Calculated properties

| Crystal | Space group | Case | Theory | Remark | Result |
|---|---|---|---|---|---|
| orthorhombic IrRu₅Ti₂ | Amm2, No. 38 | - | PET-MAD-S 1.6 (machine-learned potential) | without LO-TO splitting | highest zone-center phonon 250 cm⁻¹ |
| tetragonal Al₂InYN₄ | I-4, No. 82 | +3% (001) biaxial strain | DFT (LDA) | - | energy relative to the unstrained cell 5.944 meV/atom; mean in-plane stress, positive in tension 2.214 GPa |